Crystal; Symmetry; Theory; Energy of formation [eV per atom]
As4S3; No. 62; HSE06+D3; -0.07
NiZnAs; No. 216; r2SCAN; -0.26